Calculated properties

1. Al(CH3CH(CH2)CH3)3 adsorbed on Al/Ni-terminated NiAl(110) precovered with 1.8 (Cp) per nm², 1.64 nm² of surface per periodic cell: r2SCAN+rVV10//rev-vdW-DF2 (remark: the same calculation in rev-vdW-DF2 missed its lab check on clean surfaces; an adsorbed state may be short-lived) adsorption energy (negative if bound) -1.13 eV
2. wurtzite GaN, substitutional boron impurity at the gallium site neighboring the gallium self-interstitial (B_Ga–Ga_i), charge +1, atom: B with 1 N at 1.27 Å and 4 Ga at 1.93 to 2.46 Å, part of the defect: r2SCAN Bader charge of B (ground state) 0.89 e
3. SiCl2SiCl3 adsorbed on Si-terminated CoSi2(111) precovered with 2.7 Co per nm², 1.12 nm² of surface per periodic cell: RPBE//rev-vdW-DF2 (remark: the same calculation in rev-vdW-DF2 missed its lab check on clean surfaces; an adsorbate has partly split) formation energy (against HCl(g), SiH4(g) and H2(g)) -4.26 eV, change in adsorption energy from the clean surface (positive if weaker) -0.89 eV
4. a single Pt adatom on Pt(110)-(1×2), with missing rows: PBEsol (remark: the same calculation in r2SCAN+rVV10 missed its lab check on metal adatoms) adsorption energy from the free atom (negative if bound) -5.909 eV
5. the reaction CH2N* → HCN* + H* on Mo(321): optB88-vdW//rev-vdW-DF2 (remark: the same calculation in rev-vdW-DF2 missed its lab check) activation barrier from the adsorbed reactant 0.72 eV
6. TiC [Fm-3m, cubic], Ti lattice sites left vacant at random, 5.8 defects per 100 lattice sites, i.e. 12% of the Ti sublattice: r2SCAN on PBEsol geometries (remark: many defects may have changed form on relaxing; some light atoms bonded to each other) density of states at the Fermi level 0.27 states/(eV atom)
7. the reaction CH3C(C)O* → CH3CO* + C* on Ru(0001): harmonic transition-state theory on RPBE//rev-vdW-DF2 log10 of the forward rate constant in s⁻¹ (200 °C) 7.6, log10 of the forward rate constant in s⁻¹ (300 °C) 8.5, log10 of the forward rate constant in s⁻¹ (400 °C) 9.1, log10 of the backward rate constant in s⁻¹ (300 °C, per site at unit coverages) 6.5
8. dissociative attachment process e + IrBr2 → Br⁻ + IrBr in the gas phase: CCSD(T)//ωB97X-D3(BJ) (remark: not checked against measurements) thermochemical threshold energy at 0 K 0.15 eV